Within DFT (LDA), AgAl$_{4}$IrNi$_{2}$ (space group P4/mmm) is found to have a formation energy of -0.56 eV/atom.

Zn2GaAl3O8 (space group Cm) (-4.5% biaxial strain in the (010) plane) was studied in PBE0@PBE, where its theoretical smallest direct gap equals 5.472 eV.